Simulation summary

| Compound | Symmetry | Theory | r2SCAN square-wire resistivity ρ (w = 8 nm, T = 300 K) [μΩ-cm] |
|---|---|---|---|
| antiperovskite SnSc3C | - | r²SCAN | 58.7 |
| RhYSi3 | I4mm | r²SCAN | 44.4 |
| HgY | Pm-3m | r²SCAN | 43.4 |
| BaPdC3 | P6/mmm | r²SCAN | 18.3 |